Computed values

formula	symmetry	method	remark	result	measured
TaGe2	Fddd	HSEsol	-	calculated band gap E<sub>g</sub> 0.00 eV	TaGe2 (phase not stated): band gap 0 eV (metallic, no gap)
MgHg2Zn3S6	P3m1	HSE06 hybrid DFT	-	calculated band gap E<sub>g</sub> 1.84 eV	-
VCrW	I4mm	r2SCAN meta-GGA	-	average DOS within approximately ±0.2 eV of the Fermi level 0.460 states/eV per atom; avg. Fermi velocity v<sub>F</sub> 6.066 10⁵ m/s	-
tetragonal Ag<sub>2</sub>CdSiSe<sub>4</sub>	I-42m	MS2	doubtful: it includes the strain energy of another functional's geometry	ΔE<sub>f</sub> -0.28 eV atom⁻¹	-